N substituting for O near the a-HfO2/a-In3GaZn2O8 interface, depth in a-In3GaZn2O8 = 2.6 Å, relative to interface 1 by HSE06 (remark: one site in one model; a metastable level; the glass itself may hold the carrier; includes a wider rearrangement of the stack; its depth differs with its charge; this method missed its lab check) → E(+4/+3) − EV, with EV of amorphous In3GaZn2O8 2.08 eV, E(+3/+2) − EV, with EV of amorphous In3GaZn2O8 2.20 eV